Computed values

* VO2(ClO2) (P1): r2SCAN+rVV10 static dielectric constant 15
* Nb2BP2O10(PO4) (P1): r2SCAN static dielectric constant 7
* KB2F7 (C2): r2SCAN static dielectric constant 4
* NaBiS2 (sodium bismuth disulfide) (C2/c): r2SCAN static dielectric constant 38
* gamma-barium metaphosphate: r2SCAN+rVV10 static dielectric constant 7
* K3(CO3)F (R3m): r2SCAN static dielectric constant 7
* AlTaO4 (aluminium tantalate) (C2/m): r2SCAN static dielectric constant 11
* RbGe3As3 (Pnma): r2SCAN+rVV10 static dielectric constant 12
* CuZnP (F-43m): r2SCAN static dielectric constant 37
* NaCaF3 (R3c): r2SCAN+rVV10 static dielectric constant 5
* HfO(C4O4) (P4/m): r2SCAN+rVV10 static dielectric constant 24
* CaTaVO6 (P1): r2SCAN+rVV10 static dielectric constant 19
* ordered W0.5Mo0.5O3 (P1): r2SCAN+rVV10 static dielectric constant 28
* TeS (P3_221): r2SCAN+D4 static dielectric constant 12
* YBi2O4I (P4/mmm): r2SCAN+rVV10 static dielectric constant 23
* LiNb3O8 (lithium triniobate) (P2_1/c): HSE06 static dielectric constant 35 [measured: static permittivity 34]
* Na3CuSn2S6 (P6_3): r2SCAN static dielectric constant 14
* LiCuZrS3 (Cm): r2SCAN+rVV10 static dielectric constant 21
* ScTa3N6 (R-3): r2SCAN static dielectric constant 36
* orthorhombic potassium fluoborate: r2SCAN+rVV10 static dielectric constant 5
* cadmium silicon diphosphide chalcopyrite: r2SCAN+rVV10 static dielectric constant 12
* KBeAs (P6_3/mmc): r2SCAN+rVV10 static dielectric constant 9
* Ac2MgZrO6 (P2_1/c): PBEsol static dielectric constant 41
* SrPbO3 (strontium metaplumbate) (R3c): r2SCAN static dielectric constant 22